DFT results

Task: estimate the DFT-PBEsol result for P substituting for O in Zr3O (R-3c) (1 in 8).
Answer: DOS near E_F (about ±0.4 eV) 0.667 states/eV per atom

Task: estimate the WC result for N_C in Hf₂CSn MAX phase (P6₃/mmc, #194) (doped with 25% nitrogen).
Answer: DOS near E_F (about ±0.4 eV) 0.367 states/eV per atom

Q: What does r2SCAN+rVV10 give for CsRbSb₂O₆ (Fm-3m, #225) (remark: doubtful)?
A: The DOS near E_F (about ±0.4 eV) is 0.109 states/eV per atom.

Task: estimate the DFT-r2SCAN result for Sb_Ge (site 4 of 6) in SnSiGe₂ (Pm, #6) (doped with 8.33% antimony) (remark: doubtful).
Answer: DOS near E_F (about ±0.4 eV) 0.153 states/eV per atom